formula; case; functional; remark; result
O + O system (two neutral atoms in free space); lowest-lying state found, central collision (b = 0), energy in the centre-of-mass frame; scalar-relativistic PBE0; "not checked against measurements; the basis may hold a barely bound electron too tightly"; distance of closest approach r_0 at E = 30 eV 0.722 Å
an isolated pair of neutral N and Se atoms; lowest electronic state found, head-on collision, by centre-of-mass energy; scalar-relativistic MP2; "not checked against measurements; less sure, as one determinant describes the pair poorly"; distance of closest approach r_0 at E = 300 eV 0.592 Å
free pair of neutral lithium and bromine atoms; lowest-lying state found, central collision (b = 0), energy in the centre-of-mass frame; scalar-relativistic MP2; not checked against measurements; "distance of closest approach r_0 at E = 1 eV 1.457 Å; distance of closest approach r_0 at E = 3 eV 1.385 Å; distance of closest approach r_0 at E = 10 eV 1.219 Å; distance of closest approach r_0 at E = 30 eV 0.972 Å; distance of closest approach r_0 at E = 100 eV 0.680 Å; distance of closest approach r_0 at E = 300 eV 0.4768 Å"
free pair of neutral titanium and zirconium atoms; lowest-lying state found, central collision (b = 0), energy in the centre-of-mass frame; scalar-relativistic LDA; not checked against measurements; "distance of closest approach r_0 at E = 1000 eV 0.571 Å; distance of closest approach r_0 at E = 3000 eV 0.3932 Å"
free pair of neutral copper and tungsten atoms; lowest-lying state found, central collision (b = 0), energy in the centre-of-mass frame; scalar-relativistic ωB97M-V; "not checked against measurements; lacks spin-orbit coupling, which matters here"; "distance of closest approach r_0 at E = 1 eV 1.863 Å; distance of closest approach r_0 at E = 3 eV 1.753 Å; distance of closest approach r_0 at E = 10 eV 1.552 Å; distance of closest approach r_0 at E = 30 eV 1.327 Å; distance of closest approach r_0 at E = 100 eV 1.078 Å"
free pair of neutral selenium and rhodium atoms; lowest-lying state found, central collision (b = 0), energy in the centre-of-mass frame; scalar-relativistic CCSD(T); not checked against measurements; "distance of closest approach r_0 at E = 1000 eV 0.636 Å; distance of closest approach r_0 at E = 3000 eV 0.459 Å"
free pair of neutral selenium and iodine atoms; lowest-lying state found, central collision (b = 0), energy in the centre-of-mass frame; scalar-relativistic MP2; not checked against measurements; "distance of closest approach r_0 at E = 1 eV 1.962 Å; distance of closest approach r_0 at E = 3 eV 1.877 Å; distance of closest approach r_0 at E = 10 eV 1.705 Å; distance of closest approach r_0 at E = 30 eV 1.482 Å; distance of closest approach r_0 at E = 100 eV 1.188 Å; distance of closest approach r_0 at E = 300 eV 0.924 Å"
free pair of neutral sodium and barium atoms; lowest-lying state found, central collision (b = 0), energy in the centre-of-mass frame; scalar-relativistic LDA; not checked against measurements; "distance of closest approach r_0 at E = 1000 eV 0.524 Å; distance of closest approach r_0 at E = 3000 eV 0.3511 Å"